First-principles data

* C4H7BrINS2 (Cc), -1.5% uniaxial strain along [100]: rVV10 effective mass of electrons 7.19 mₑ
* Ga2SSe2 (Cc): r²SCAN effective mass of electrons 0.21 mₑ
* PbInAsSe (R3m): LDA (remark: doubtful: the gap is so narrow that the bands may be inverted) effective mass of electrons 0.08 mₑ
* tetragonal CHN (I4mm), at 2 GPa: r2SCAN+D3(BJ) effective mass of electrons 1.33 mₑ
* Zn2Sn2SiO8 (C2/m), on the lattice of Cd2Sn2SiO8: PBEsol effective mass of electrons 0.25 mₑ
* Cs4RbAuO2S (P4/mmm): TASK effective mass of electrons 1.02 mₑ
* Ca4ZnSe5 (R-3m): PBEsol effective mass of electrons 0.44 mₑ
* Sc2GeO5 (C2/c), -2% uniaxial strain along [010]: AM05 effective mass of electrons 1.16 mₑ
* Ga4AlSb2As3 (Imm2): r²SCAN effective mass of electrons 0.05 mₑ
* Y3Lu3Ta2O14 (C2): r2SCAN+rVV10 effective mass of electrons 1.21 mₑ
* Cu2HgSiSSe3 (Cm): optB88-vdW+U effective mass of electrons 0.08 mₑ
* LaAuO2 (Pnnm), +1.5% biaxial strain in the (010) plane, other dimensions held: PBEsol effective mass of electrons 0.41 mₑ
* K2Au2HfTe4 (C222): PBEsol (remark: doubtful) effective mass of electrons 0.39 mₑ
* Zn5HgS6 (P1): PBEsol+D3(BJ) effective mass of electrons 0.14 mₑ
* dilithium cyanamide (Li2CN2) (I4/mmm), +1% biaxial strain in the (001) plane, other dimensions held: r²SCAN effective mass of electrons 0.74 mₑ
* SnH3BrClF (Pnma): vdW-DF-cx effective mass of electrons 3.15 mₑ
* cubic lead hafnium oxide (Pm-3m): PBEsol effective mass of electrons 0.26 mₑ
* caesium bifluoride (CsHF2) (P63/mmc): r²SCAN effective mass of electrons 0.58 mₑ
* carbonyl sulphide (COS) (R3m), +2% biaxial strain in the (10-10) plane: rev-vdW-DF2 (remark: doubtful) effective mass of electrons 2.01 mₑ
* Ge4RuP4 (P1): PBEsol (remark: doubtful) effective mass of electrons 0.22 mₑ
* Ba4SSe3 (R-3m): PBEsol effective mass of electrons 0.40 mₑ
* Hf2ZrNi4As4 (I-42m), on the lattice of Hf2ZrNi4Sb4: r²SCAN (remark: doubtful) effective mass of electrons 0.54 mₑ
* C16H8N2 (P-1), at 1 GPa: HSE06+D3 effective mass of electrons 1.87 mₑ
* cesium hexachloroplutonate(IV) (Cs2PuCl6) (P-3m1): HISS (remark: doubtful) effective mass of electrons 4.44 mₑ
* Al4AsSb3 (I-42m): HSE06 effective mass of electrons 0.23 mₑ
* CaGeSeO6 (P312): HSE06 effective mass of electrons 0.54 mₑ
* wolframite-type indium orthotantalate: r²SCAN effective mass of electrons 1.05 mₑ
* face-centered cubic argon: GLLB-SC effective mass of electrons 0.65 mₑ [lab value: electron mass 0.5 m_e (solid, from Wannier series of Xe impurity, impurity exciton spectra)]
* C20H16Br2 (P-1): HSE06+D3 effective mass of electrons 1.57 mₑ
* C20H17ClN2O4 (P1), at 3 GPa: HSE06+D3(BJ) (remark: doubtful) effective mass of electrons 4.98 mₑ
* CaOF (C2/m): LDA effective mass of electrons 1.15 mₑ
* ZrSnSe2S2 (P-4), at 3 GPa: rSCAN effective mass of electrons 0.57 mₑ